{"compound": "Si(100)-(2×1):H,NH2 (one of each per dimer, NH2 at the same end of every dimer in a row)", "system": "gain peak (mostly the symmetric N-H stretch of NH2 bonded to Si) in the infrared difference spectrum (after less before, reacting groups only, field normal to the surface, 20 cm-1 line width) of the step N-H* + HfCl4 → N-HfCl3* + HCl, 1.2 nm² cell", "method": "r2SCAN+rVV10", "remark": "the product may have lower forms", "harmonic vibrational wavenumber ν̃ [cm^-1]": 3498}